Simulation summary

| formula | space group | system | method | remark | result |
|---|---|---|---|---|---|
| AcPdGe | P-6m2, no. 187 | (11-20) surface plane | DFT (r2SCAN) | - | surface energy σ 1.11 J m⁻² |
| post-aragonite barium carbonate | - | - | DFT (r2SCAN) | - | energy gain upon hole self-trapping 0.75 eV; energy of the self-trapped hole level above the valence band maximum 1.97 eV |
| Ni2In2Bi | P-3m1 | - | DFT (r2SCAN) | - | volume per atom 20.6 Å³/atom |
| beryllium tungstate (BeWO4) | I-4, no. 82 | (100) surface plane, against: GaAs | HSE06, with the vacuum from r²SCAN+rVV10 | - | HSE06 depth of the valence band maximum below the vacuum level 9.89 eV; E_vac − EC (HSE06) 3.62 eV |
| scheelite-type calcium tungstate | - | - | hybrid DFT (HSE06) | - | calculated bandgap energy 5.69 eV |
| niobium-doped WS2 with a dopant concentration of 10^20.17 cm⁻³, annealed at 600 °C after growth at 1050 °C, an anion share of 0.6 and a hydrogen partial pressure of 10^−3.5 bar | - | - | r²SCAN | hydrogen from H2 or its compound with the anion, whichever gives it the lower chemical potential; an upper limit | log10 of the compensating charge concentration in cm⁻³ 12 |
| ordered Ba0.5Sr0.5O | P4/mmm, no. 123 | - | DFT (r2SCAN) | - | total magnetic moment per atom 0.00 μ_B/atom |
| SiC: 4H-SiC with 2 N and 1 O added, and 1 C and 1 Si removed, in charge state −1, structure fc7f30 | - | - | PBEsol | - | energy referenced to the starting point -3.78 eV |
| Th3Rh | Cmcm, no. 63 | (010) surface plane | DFT (r2SCAN) | - | E_vac − EF 3.18 eV |
| Lu4Mg8H | Cm, no. 8 | spin-paired calculation | DFT (r2SCAN) | - | E_form -0.09 eV atom⁻¹ |
| Ba2AuI2 | P-3m1, no. 164 | - | vdW-DF-cx | - | total magnetic moment per atom 0.00 μ_B/atom |
| Ga-doped Ge with a doping level of 10^19.88 cm⁻³ and a growth temperature of 800 °C | - | - | r²SCAN | an upper limit | log10 of the compensating charge concentration in cm⁻³ 12 |